{"formula": "tetragonal AgYSn2", "sg": "P4/mmm, #123", "xc": "r2SCAN", "density [g/cm³]": 7.676, "mean distance to the nearest neighbour [Å]": 3.185, "lattice constant a [Å]": 4.638, "lattice constant c [Å]": 4.367, "mean distance from the Ag site to its 12 nearest neighbours [Å]": 3.217}